At the N12 level, Ge_Co in Co1 Cr2 Ga1 O6 (space group R3) (1-in-4 replacement) shows a net spin moment of the cell of 25 μB and a largest spin moment on one atom of 2.720 μB.

At the r2SCAN+D3(BJ) level, In_Sn (site 2 of 4) in S3 Se7 Sn4 V1 (space group P3m1) (1-in-12 replacement) (remark: doubtful: the cells may differ in a second way, such as a distortion that only some of them made, so their differences needn't come from the stated change) shows a net spin moment of the cell of 3.251 μB.

According to r2SCAN meta-GGA, neutral Vac_Mg in Ba1 Mg2 S3 (space group Immm) (supercell size: 30 atoms) has a net spin moment of the cell of 1.926 μB and a largest spin moment on one atom of 0.316 μB.

According to HSE06 hybrid DFT, Na_Ba (10-fold site) in tribarium silicate (space group I4/mcm) (1-in-12 replacement) has a net spin moment of the cell of 1 μB.

According to r2SCAN meta-GGA, P substituting for O in YCu2O4 (space group C2/c) (1 in 16) has a net spin moment of the cell of 4.998 μB and a largest spin moment on one atom of 0.617 μB.

At the TASK level, Co_Cu in 2H delafossite copper aluminum oxide (1-in-8 replacement) shows a net spin moment of the cell of 2 μB and a largest spin moment on one atom of 2.158 μB.

According to r2SCAN meta-GGA, Co1 Fe4 Ni3 (space group I4/mmm) has a net spin moment of the cell of 60.85 μB and a largest spin moment on one atom of 2.981 μB.

According to r2SCAN+rVV10, neutral P_S (site 5 of 6) in Na1 P2 S6 Y1 (space group P-1) (supercell size: 40 atoms) has a net spin moment of the cell of 1 μB and a largest spin moment on one atom of 0.341 μB.

At the DFT (PBEsol) level, Ni_W (site 2 of 2) in gamma-tungsten trioxide (1-in-8 replacement) (remark: doubtful: the moment doesn't fit the electron count, so bands are partly filled on this k-mesh) shows a net spin moment of the cell of 1.778 μB and a largest spin moment on one atom of 0.731 μB.

According to DFT-LDA, Bi substituting for S (site 2 of 3) in monoclinic Ga2S3 (space group Cc) (1 in 18) (remark: doubtful) has a net spin moment of the cell of 0.332 μB and a largest spin moment on one atom of 0.158 μB.

According to PBE0, neutral Vac_In (site 1 of 4) in Al1 In4 P4 Sb1 (space group Cm) (supercell size: 30 atoms) (remark: doubtful) has a net spin moment of the cell of 1 μB.

At the N12 level, vanadium substituting for Mg (6-fold site) in tetragonal magnesium orthotitanate (1-in-8 replacement) shows a net spin moment of the cell of 3 μB and a largest spin moment on one atom of 1.984 μB.